DFT results

Calculations on the CuPt-ordered In₀.₅Ga₀.₅Sb(112̄0) surface (R3m) (9.1 Å film) with MACE-MPA-0 (machine-learned potential) yield a surface formation energy of 0.4 J/m^2.

With DFT (r2SCAN), we obtain for the vacancy-ordered double perovskite cesium hexabromoplatinate(110) surface (Fm3̄m) (3.9 Å film) a surface formation energy of 0.1 J/m^2.

Calculations on the TaWMo(100) surface (Fmm2) (4.8 Å film) with DFT (PBE) (remark: doubtful: it includes the strain energy of another functional's geometry) yield a surface formation energy of 3.5 J/m^2.

Calculations on the (010) surface of KY2AgO4 (C2/m) (6.8 Å film) with DFT (PBE) (remark: doubtful: it includes the strain energy of another functional's geometry) yield a surface formation energy of 0.9 J/m^2.

With RPBE+D3, we obtain for the (100) surface of Au9HgSn2 (C2) (13.2 Å film) (remark: doubtful: it includes the strain energy of another functional's geometry) a surface formation energy of 1.2 J/m^2.

Calculations on the (100) surface of tetragonal YOCl (P4/nmm) (7.8 Å film) with DFT (PBE) yield a surface formation energy of 0.6 J/m^2.

With PBE+D3(BJ), we obtain for the ordered Sn₀.₅Si₀.₅O₂(100) surface (P4̄2₁m) (9.1 Å film) (remark: doubtful: it includes the strain energy of another functional's geometry) a surface formation energy of 1.2 J/m^2.

With MACE-MPA-0 (machine-learned potential), we obtain for the Pt₃Au(111) surface (Pm3̄m) (9.3 Å film) a surface formation energy of 1.3 J/m^2.

With PET-MAD-S 1.6 (machine-learned potential), we obtain for the zirconia(101) surface (P4₂/nmc) (11.8 Å film) a surface formation energy of 1.3 J/m^2. As measured, ZrO2 (tetragonal, P42/nmc) has a mean surface energy of 0.9 J/m² (powder, nanostructure, surface enthalpy, nanocrystalline, area from XRD crystallite size, oxide melt solution calorimetry).

Calculations on the (010) surface of In2Al3PAs4 (Imm2) (8.2 Å film) with DFT (PBE) (remark: doubtful: it includes the strain energy of another functional's geometry) yield a surface formation energy of 0.7 J/m^2.

With DFT (LDA), we obtain for the PdNiGeSi(010) surface (P2₁/m) (6.9 Å film) (remark: doubtful: it includes the strain energy of another functional's geometry) a surface formation energy of 1.8 J/m^2.

Calculations on the B20 manganese monosilicide(001) surface (P2₁3) (4.5 Å film) with DFT (r2SCAN) (remark: doubtful: it includes the strain energy of another functional's geometry) yield a surface formation energy of 1.7 J/m^2.

With PET-MAD-S 1.6 (machine-learned potential), we obtain for the (010) surface of TaW (Cmmm) (18.5 Å film) a surface formation energy of 2.9 J/m^2.

With DFT (PBE), we obtain for the ordered Ga₀.₅Al₀.₅Sb(112̄0) surface (P3m1) (6.6 Å film) a surface formation energy of 0.5 J/m^2.

Calculations on the (001) surface of SnS2 (Fd-3m) (5.2 Å film) with PET-OMat-S+D3(BJ) (machine-learned potential) yield a surface formation energy of 0.5 J/m^2.

Calculations on the molybdenum(110) surface (Im3̄m) (4.5 Å film) with PET-MAD-S 1.6 (machine-learned potential) yield a surface formation energy of 2.8 J/m^2. Experimentally, Mo (bcc, Im-3m) has a mean surface energy of 2.2 J/m².